Calculated properties

formula; functional; remark; Schottky barrier height for electrons [eV]; Schottky barrier height for holes [eV]
Au(111) on SrTe(100); r2SCAN+rVV10 with HSE06 band edges; this method failed a lab check: a barrier's change between two metals on one substrate; 0.975; 1.22